First-principles data

Q: What does DFT-PBEsol give for CeAu₂Sn₂ [I4/mmm] (remark: doubtful)?
A: The net moment is 0.2 μB/atom.